First-principles data

compound, space group, functional, remark, energy of formation [eV per atom]
TaNb3Au8, Immm, HSE06 hybrid DFT, doubtful: it includes the strain energy of another functional's geometry, -0.12
tetragonal AlAsIn₄P₄, I-4m2, DFT (PBEsol), -, -0.26
hexagonal AlPd₃, P6₃/mmc, r2SCAN meta-GGA, -, -0.62
monoclinic C₃ClN, P2₁/m, rev-vdW-DF2, -, 0.63
La12Ga3Al, P4/mmm, r2SCAN+SOC, -, -0.29
cubic Fe₇Hf₄MnTa₄, P-43m, HSE06 hybrid DFT, doubtful: it includes the strain energy of another functional's geometry, 0.19
Ni3Co2, Cmmm, r2SCAN meta-GGA, -, 0.06
orthorhombic S₃SnSr, Cmcm, DFT (PBEsol), -, -1.12
orthorhombic Mg₂N₄SiTi, Pmn2₁, RPA@r2SCAN, -, -1.26
trigonal Al₂As₅In₄N, P3m1, r2SCAN meta-GGA, -, -0.36
MgNb2C, R3m, SevenNet-0 (machine-learned potential), -, -0.30
orthorhombic AsAu₂Cs₄P, Amm2, PET-OMat-S+D3(BJ) (machine-learned potential), -, -0.47
monoclinic Li₃O₄V, C2/m, HSE06 hybrid DFT, doubtful: it includes the strain energy of another functional's geometry, -2.28
GaAlPSb, P-4m2, DFT-LDA, doubtful: it includes the strain energy of another functional's geometry, -0.24
ScPtCuSn, F-43m, LAK, -, -0.66
rhombohedral BiO₆Sc₃, R-3, r2SCAN meta-GGA, -, -3.10
orthorhombic FO₂Pd, C222₁, DFT (PBEsol), -, -0.53
orthorhombic Cs₂GeMg, Cmcm, r2SCAN meta-GGA, -, -0.15
rhombohedral Fe₂Se₃, R-3c, TPSS, doubtful: it includes the strain energy of another functional's geometry, -0.23
orthorhombic F₅InMg, Immm, HSE06 hybrid DFT, -, -3.02
tetragonal Pt₄Si, P4/nmm, MACE-MPA-0 (machine-learned potential), -, -0.44
monoclinic In₂OY₄, P2₁/m, DFT (PBEsol), -, -1.20
tetragonal Al₈Cu₄Zr, I4/mmm, rVV10, -, -0.25
MoNi3, R-3m, HSE06 hybrid DFT, -, 0.17